Calculated properties

crystal  space group  system  expt.  functional  remark  result
PbO-type iron monoselenide  -  -  a = 3.77, c = 5.52 Å (PH4I type (B10), 43.8 at% Se), density 6.7 g/cm³ (300 K)  rVV10  doubtful: the cells may be in different spin or electronic states, so their differences needn't come from the stated change  a 3.692 Å; lattice parameter c 5.518 Å; crystal density 5.954 g/cm³; average nearest-neighbor distance 2.323 Å
orthorhombic CdCsClI2  Pmmm  -  -  GGA-PBE  -  a 4.487 Å; cell parameter along the b axis 5.273 Å; lattice parameter c 8.258 Å; crystal density 4.543 g/cm³; average nearest-neighbor distance 3.083 Å; shortest Cs–neighbor distance in the first coordination shell 4.023 Å
orthorhombic MnYLiO4  Pnma  -  -  PBE+U  -  a 11.30 Å; cell parameter along the b axis 6.196 Å; lattice parameter c 5.205 Å
orthorhombic Sn2CdMgO6  Pmn2_1  -  -  GGA-PBEsol  -  a 7.830 Å; cell parameter along the b axis 5.525 Å; lattice parameter c 5.373 Å; crystal density 6.717 g/cm³; average nearest-neighbor distance 2.085 Å; shortest O–neighbor distance in the first coordination shell 2.051 Å
rhombohedral AlB5N6  R32  -0.8% [11-20] uniaxial strain  -  PBE+D3(BJ)  -  a 4.528 Å; lattice parameter c 19.28 Å; crystal density 2.415 g/cm³; average nearest-neighbor distance 1.479 Å; shortest B–neighbor distance in the first coordination shell 1.406 Å; distance from B to its farthest first-shell neighbor 1.509 Å
orthorhombic Ta3Hf4  Imm2  under 3 GPa  -  LDA  -  a 2.849 Å; cell parameter along the b axis 4.629 Å; lattice parameter c 19.98 Å; crystal density 15.84 g/cm³; average nearest-neighbor distance 2.799 Å; shortest Hf–neighbor distance in the first coordination shell 2.779 Å
paratellurite (tellurium(IV) oxide)  -  under biaxial strain of -0.8% in the (001) plane  unstrained TeO2 (paratellurite, P41212): density 5.99 g/cm³ (298 K); unstrained TeO2 (paratellurite, tetragonal, P41212): a = 4.81, c = 7.613 Å  GGA-PBE  -  a 4.936 Å; lattice parameter c 7.648 Å; crystal density 5.689 g/cm³; average nearest-neighbor distance 1.914 Å; shortest O–neighbor distance in the first coordination shell 1.914 Å; distance from O to its farthest first-shell neighbor 1.914 Å
monoclinic AgH4BiO4  P2/m  -  -  PBE+D3(BJ)  -  a 4.587 Å; cell parameter along the b axis 3.761 Å; lattice parameter c 6.493 Å; crystal density 5.708 g/cm³; average nearest-neighbor distance 1.267 Å; β (conventional cell) 91.69 degrees
rhombohedral BiNbLi2O6  R3  under biaxial strain of +3% in the (0001) plane  -  GGA-PBEsol  -  a 5.506 Å; lattice parameter c 14.16 Å; crystal density 5.518 g/cm³; average nearest-neighbor distance 2.042 Å; shortest Nb–neighbor distance in the first coordination shell 1.915 Å; distance from Nb to its farthest first-shell neighbor 2.128 Å
monoclinic AlInCu2O4  C2/m  -0.8% [010] uniaxial strain  -  LDA  -  a 11.43 Å; cell parameter along the b axis 2.998 Å; lattice parameter c 5.390 Å; crystal density 6.050 g/cm³; average nearest-neighbor distance 1.868 Å; shortest O–neighbor distance in the first coordination shell 1.818 Å
orthorhombic Al2NiLa  Cmmm  under biaxial strain of +0.75% in the (001) plane  -  GGA-PBEsol  -  a 4.302 Å; cell parameter along the b axis 17.84 Å; lattice parameter c 4.171 Å; crystal density 5.221 g/cm³; average nearest-neighbor distance 2.639 Å; shortest Ni–neighbor distance in the first coordination shell 2.430 Å
monoclinic TiHfN2  C2/m  under biaxial strain of +3% in the (100) plane  -  GGA-PBEsol  -  a 10.01 Å; cell parameter along the b axis 3.182 Å; lattice parameter c 5.526 Å; crystal density 9.757 g/cm³; average nearest-neighbor distance 2.157 Å; shortest Ti–neighbor distance in the first coordination shell 2.136 Å
hexagonal Ga3ScN4  P-6m2  under 3 GPa  -  GGA-PBE  -  a 3.463 Å; lattice parameter c 9.029 Å; crystal density 5.493 g/cm³; average nearest-neighbor distance 1.999 Å; shortest N–neighbor distance in the first coordination shell 1.999 Å; distance from N to its farthest first-shell neighbor 2.308 Å
palladium  -  -  a = 3.89 Å (fcc, 298 K), density 12.02 g/cm³ (wrought metal)  LDA  -  a 3.843 Å; crystal density 12.46 g/cm³; average nearest-neighbor distance 2.717 Å
rock-salt stannous telluride  Fm-3m  -  a = 6.28 Å (cubic), density 6383 kg/m³ (rock salt, 300 K)  GGA-PBE  -  a 6.391 Å; crystal density 6.267 g/cm³; average nearest-neighbor distance 3.196 Å
WMo2CrN4  P3m1  -1.5% biaxial strain in the (0001) plane  -  GGA-PBE  doubtful  a 2.798 Å; lattice parameter c 11.19 Å; crystal density 10.59 g/cm³; average nearest-neighbor distance 2.112 Å; shortest Mo–neighbor distance in the first coordination shell 2.138 Å; distance from Mo to its farthest first-shell neighbor 2.232 Å
orthorhombic Fe11ReHo  Imm2  -  -  GGA-PBE  -  a 4.673 Å; cell parameter along the b axis 8.396 Å; lattice parameter c 8.502 Å
HfTi5N6  P2/m  -3.6% biaxial strain in the (001) plane  -  GGA-PBEsol  -  a 5.036 Å; cell parameter along the b axis 2.911 Å; lattice parameter c 7.573 Å; crystal density 7.507 g/cm³; average nearest-neighbor distance 2.075 Å; shortest Hf–neighbor distance in the first coordination shell 2.147 Å
In2AlAs3  I-4m2  -2% uniaxial strain along [110]  -  r²SCAN  -  a 4.186 Å; lattice parameter c 18.02 Å; crystal density 5.067 g/cm³; average nearest-neighbor distance 2.551 Å; shortest Al–neighbor distance in the first coordination shell 2.483 Å; distance from Al to its farthest first-shell neighbor 2.483 Å
orthorhombic GaIn2Te2Se  Immm  -1.5% [010] uniaxial strain  -  r²SCAN  -  a 4.217 Å; cell parameter along the b axis 6.017 Å; lattice parameter c 12.71 Å; crystal density 6.526 g/cm³; average nearest-neighbor distance 2.930 Å; shortest Ga–neighbor distance in the first coordination shell 2.959 Å
α-trizinc diphosphide  -  -  a = 8.113, c = 11.473 Å (tetragonal), density 4.55 g/cm³ (tetragonal, 286 K)  GGA-PBE  -  a 8.126 Å; lattice parameter c 11.44 Å; crystal density 4.538 g/cm³; average nearest-neighbor distance 2.368 Å; shortest Zn–neighbor distance in the first coordination shell 2.339 Å; distance from Zn to its farthest first-shell neighbor 2.625 Å
monoclinic Mo2WTaSe8  Cm  +1.5% [010] uniaxial strain  -  PBE+D3(BJ)  -  a 25.84 Å; cell parameter along the b axis 3.367 Å; lattice parameter c 5.735 Å; crystal density 8.111 g/cm³; average nearest-neighbor distance 2.541 Å; shortest Ta–neighbor distance in the first coordination shell 2.566 Å
orthorhombic titanium monosilicide  Cmmm  -  TiSi (FeB type, Pnma): density 4.34 g/cm³  GGA-PBEsol  -  a 3.608 Å; cell parameter along the b axis 4.132 Å; lattice parameter c 3.789 Å; crystal density 4.466 g/cm³; average nearest-neighbor distance 2.616 Å; shortest Ti–neighbor distance in the first coordination shell 2.616 Å
orthorhombic ZnMg3F8  Cmmm  -  -  GGA-PBEsol  -  a 6.569 Å; cell parameter along the b axis 6.587 Å; lattice parameter c 6.152 Å; crystal density 3.622 g/cm³; average nearest-neighbor distance 1.991 Å